Calculated properties

HfZrTi2O8 (C2/m) (uniaxial strain ε = -2.25% along [001]) was studied in DFT (PBE), where its a equals 9.625 Å, its cell length b equals 6.258 Å, its lattice parameter c equals 4.644 Å, its ρ equals 5.858 g/cm3, its mean nearest-neighbour distance equals 1.996 Å and its shortest Hf–neighbor distance in the first coordination shell equals 2.067 Å.
Within DFT-LDA, YAl3O6 (R3) (uniaxial strain ε = -2.4% along [0001]) is found to have an a of 5.003 Å, a lattice parameter c of 12.72 Å, a ρ of 4.804 g/cm3, a mean nearest-neighbour distance of 1.884 Å, a shortest Y–neighbor distance in the first coordination shell of 2.126 Å and a distance from Y to its farthest first-shell neighbor of 2.126 Å.
Mg2Zn3CdO6 (Cm) (+1.5% uniaxial strain along [010]) was studied in DFT (PBEsol), where its a equals 11.99 Å, its cell length b equals 3.351 Å, its lattice parameter c equals 7.766 Å, its ρ equals 4.988 g/cm3, its mean nearest-neighbour distance equals 1.989 Å and its shortest Cd–neighbor distance in the first coordination shell equals 2.161 Å.
tetragonal PbTiO3 was studied in DFT (PBE), where its a equals 3.837 Å, its lattice parameter c equals 4.766 Å, its ρ equals 7.172 g/cm3, its mean nearest-neighbour distance equals 1.990 Å, its shortest Ti–neighbor distance in the first coordination shell equals 1.743 Å and its distance from Ti to its farthest first-shell neighbor equals 1.743 Å. Experiment gives PbTiO3 (P4mm) a = 3.902, c = 4.147 Å (tetragonal) and a density of 7.9 g/cm³ (single crystal).
gray selenium (Se) (biaxially strained by +2.4% in the (0001) plane) was studied in PBE+D3(BJ), where its a equals 4.157 Å, its lattice parameter c equals 5.072 Å, its ρ equals 5.184 g/cm3, its mean nearest-neighbour distance equals 2.433 Å, its shortest Se–neighbor distance in the first coordination shell equals 2.433 Å and its distance from Se to its farthest first-shell neighbor equals 2.433 Å. Experiment gives unstrained Se (P3121) a density of 4.82 g/cm³ (298 K). Experiment gives unstrained Se (gray hexagonal, P3121) a = 4.366, c = 4.954 Å.
Within DFT (PBE), BaRhAgAs2 (I-4m2) is found to have an a of 4.430 Å, a ρ of 7.205 g/cm3, a mean nearest-neighbour distance of 2.769 Å, a shortest As–neighbor distance in the first coordination shell of 2.582 Å and a distance from As to its farthest first-shell neighbor of 2.582 Å.
Within r2SCAN meta-GGA, ordered Sn0.125Si0.375Ge0.5 (Cm) is found to have an a of 14.97 Å, a cell length b of 4.001 Å, a lattice parameter c of 6.953 Å, a ρ of 4.441 g/cm3, a mean nearest-neighbour distance of 2.431 Å and a ∠(a, c) of the conventional cell of 117.6 °.
Within r2SCAN meta-GGA, AlHf2NbO8 (I-4) is found to have an a of 4.930 Å, a lattice parameter c of 10.39 Å, a ρ of 7.955 g/cm3 and a mean nearest-neighbour distance of 1.889 Å.
SrTiNi2Zn (Amm2) (biaxially strained by -2% in the (001) plane) was studied in r2SCAN meta-GGA, where its a equals 3.171 Å, its cell length b equals 3.696 Å, its lattice parameter c equals 15.37 Å, its ρ equals 5.867 g/cm3, its mean nearest-neighbour distance equals 2.487 Å and its shortest Sr–neighbor distance in the first coordination shell equals 3.002 Å.
Within DFT (PBEsol), ScAlIn2O6 (R3) (uniaxial strain ε = -1.5% along [0001]) is found to have an a of 5.294 Å, a lattice parameter c of 13.78 Å, a ρ of 5.924 g/cm3, a mean nearest-neighbour distance of 1.981 Å, a shortest Sc–neighbor distance in the first coordination shell of 2.042 Å and a distance from Sc to its farthest first-shell neighbor of 2.185 Å.
Within DFT (PBE), Zn2Hg2S3Se (Pmm2) (+1.6% uniaxial strain along [100]) is found to have an a of 4.142 Å, a cell length b of 8.108 Å, a lattice parameter c of 5.800 Å, a ρ of 6.028 g/cm3, a mean nearest-neighbour distance of 2.452 Å and a shortest Se–neighbor distance in the first coordination shell of 2.485 Å.
Within rev-vdW-DF2, Ge2As2Te5 (P-3m1) (-0.75% uniaxial strain along [11-20]) is found to have an a of 4.146 Å, a lattice parameter c of 16.73 Å, a ρ of 6.247 g/cm3, a mean nearest-neighbour distance of 2.910 Å, a shortest As–neighbor distance in the first coordination shell of 2.851 Å and a distance from As to its farthest first-shell neighbor of 3.027 Å. In the lab, unstrained Ge2As2Te5 (trigonal, P-3m1) shows a = 4.084, c = 17.01 Å and a density of 6.3 g/cm³ (X-ray density).
RbNaMnO3 (Cmcm) was studied in PBE+U, where its a equals 5.893 Å, its cell length b equals 10.90 Å and its lattice parameter c equals 5.568 Å.
antifluorite Mg2Pb (at 6 GPa) was studied in r2SCAN meta-GGA, where its a equals 6.573 Å, its ρ equals 5.984 g/cm3, its mean nearest-neighbour distance equals 2.846 Å, its shortest Pb–neighbor distance in the first coordination shell equals 2.846 Å, its distance from Pb to its farthest first-shell neighbor equals 2.846 Å and its volumetric change equals -10.51 %. Measurements on Mg2Pb (antifluorite, Fm-3m) at ambient pressure find a density of 5.1 g/cm³. Measurements on Mg2Pb (CaF2 type, Fm-3m) at ambient pressure find a = 6.8 Å.
Within r2SCAN meta-GGA, SnSiO4 (P21) (+3.6% uniaxial strain along [100]) is found to have an a of 5.513 Å, a cell length b of 4.239 Å, a lattice parameter c of 7.672 Å, a ρ of 3.904 g/cm3, a mean nearest-neighbour distance of 1.736 Å and a shortest Si–neighbor distance in the first coordination shell of 1.614 Å.
Within DFT (PBE), AlPO4 (P63mc) (+2.4% biaxial strain in the (0001) plane) is found to have an a of 5.464 Å, a lattice parameter c of 8.544 Å, a ρ of 1.833 g/cm3, a mean nearest-neighbour distance of 1.571 Å, a shortest Al–neighbor distance in the first coordination shell of 1.741 Å and a distance from Al to its farthest first-shell neighbor of 1.767 Å. When unstrained AlPO4 (berlinite (trigonal), P3121) is measured, the density is 2.62 g/cm³ (from lattice parameters).
Within DFT (PBEsol), ordered Mg0.5Zn0.5Se (R3m) (at 6 GPa) is found to have an a of 3.960 Å, a lattice parameter c of 19.58 Å, a ρ of 4.638 g/cm3, a mean nearest-neighbour distance of 2.406 Å, a shortest Se–neighbor distance in the first coordination shell of 2.379 Å and a distance from Se to its farthest first-shell neighbor of 2.492 Å.
HfZrCN (R3m) was studied in DFT (PBEsol), where its a equals 3.242 Å, its lattice parameter c equals 15.90 Å, its ρ equals 10.18 g/cm3, its mean nearest-neighbour distance equals 2.283 Å, its shortest Zr–neighbor distance in the first coordination shell equals 2.298 Å and its distance from Zr to its farthest first-shell neighbor equals 2.316 Å.
ordered Mg0.375Zn0.625O (Cm) was studied in DFT (PBEsol), where its a equals 11.76 Å, its cell length b equals 3.261 Å, its lattice parameter c equals 11.27 Å, its ρ equals 4.620 g/cm3, its mean nearest-neighbour distance equals 1.971 Å and its ∠(a, c) of the conventional cell equals 118.6 °.
Within DFT (PBEsol), RuCo2NiSi8 (P2/m) (-0.5% biaxial strain in the (001) plane) is found to have an a of 6.614 Å, a cell length b of 3.782 Å, a lattice parameter c of 6.675 Å, a ρ of 5.310 g/cm3, a mean nearest-neighbour distance of 2.303 Å and a shortest Co–neighbor distance in the first coordination shell of 2.265 Å.
Within DFT (PBEsol), CaReSbBi (I4/mmm) is found to have an a of 4.242 Å, a lattice parameter c of 21.20 Å, a ρ of 9.702 g/cm3 and a mean nearest-neighbour distance of 2.928 Å.
Within DFT (PBE), Co2HfSiGe (Pbcm) is found to have an a of 7.471 Å, a cell length b of 6.987 Å and a lattice parameter c of 5.196 Å.
Within DFT (PBEsol), RuNi3Ge2Si2 (Pm) (-2% biaxial strain in the (001) plane) is found to have an a of 5.377 Å, a cell length b of 3.041 Å, a lattice parameter c of 6.160 Å, a ρ of 7.890 g/cm3, a mean nearest-neighbour distance of 2.319 Å and a shortest Ge–neighbor distance in the first coordination shell of 2.333 Å.
CaVCo3B (P6/mmm) was studied in DFT (PBE), where its a equals 5.174 Å and its lattice parameter c equals 6.566 Å.